Simulation summary

compound; functional; remark; result
Ca0.5Pb0.5SnO3/Ba0.5Pb0.5TiO3 on SrTiO3(001); a dielectric-dependent hybrid + SOC; -; "hole barrier from the first layer into the second -0.181 eV; calculated first layer's gap 3.514 eV; calculated second layer's gap 2.465 eV"
Sr0.5Pb0.5SnO3/Ba0.5Ca0.5ZrO3 interface (substrate: Sr0.5Pb0.5SnO3(001)); a dielectric-dependent hybrid + SOC; -; "hole barrier from the first layer into the second 0.964 eV; calculated first layer's gap 3.290 eV; calculated second layer's gap 5.546 eV"
strontium hafnate/calcium hafnate interface (substrate: SrHfO3(001)); a dielectric-dependent hybrid + SOC; -; "hole barrier from the first layer into the second -0.111 eV; calculated first layer's gap 6.437 eV; calculated second layer's gap 6.539 eV"
GaAs0.5P0.0625Sb0.4375/Hg0.4375Cd0.3125Mg0.25S interface (substrate: GaP0.4375Sb0.5625(110)); HSE06 + SOC; -; "hole barrier from the first layer into the second 1.498 eV; calculated first layer's gap 0.821 eV; calculated second layer's gap 1.722 eV"
GaPSb (Sb content 68.75%)/Zn0.5Cd0.125Mg0.375Se interface (substrate: InP(110)); HSE06 + SOC; -; "hole barrier from the first layer into the second 1.786 eV; calculated first layer's gap 0.833 eV; calculated second layer's gap 2.422 eV"
In0.5625Al0.4375As0.1875P0.75Sb0.0625/germanium interface (substrate: GaAs(110)); HSE06 + SOC; -; "hole barrier from the first layer into the second -0.836 eV; calculated first layer's gap 1.606 eV; calculated second layer's gap 0.711 eV"
Zn0.4375Cd0.3125Mg0.25S0.125Te0.875/aluminum antimonide interface (substrate: GaSb(110)); HSE06 + SOC; -; "hole barrier from the first layer into the second -0.683 eV; calculated first layer's gap 1.863 eV; calculated second layer's gap 1.433 eV"
AlGaAs (Al content 93.75%)/Zn0.625Cd0.375S0.5625Se0.4375 interface (substrate: GaAs(110)); HSE06 + SOC; -; "hole barrier from the first layer into the second 0.793 eV; calculated first layer's gap 1.964 eV; calculated second layer's gap 2.267 eV"
K0.5Ag0.5Ta0.75Nb0.25O3/lanthanum scandate interface (substrate: GdScO3(001)); a dielectric-dependent hybrid + SOC; -; "hole barrier from the first layer into the second 0.264 eV; calculated first layer's gap 3.219 eV; calculated second layer's gap 6.209 eV"
MgZnO (Mg content 31.25%)/MgZnO (Mg content 12.5%) interface (substrate: GaN(0001)); HSE06 + SOC; this method failed a lab check: barrier for holes; hole barrier from the first layer into the second -0.145 eV
Zn0.9375Cd0.0625S0.5625Se0.4375/germanium interface (substrate: Ge(110)); HSE06 + SOC; -; "hole barrier from the first layer into the second -1.757 eV; calculated first layer's gap 2.433 eV; calculated second layer's gap 0.716 eV"
In0.125Al0.625Ga0.25N/In0.125Al0.4375Ga0.4375N on GaN(0001); HSE06 + SOC; this method failed a lab check: barrier for holes; hole barrier from the first layer into the second -0.020 eV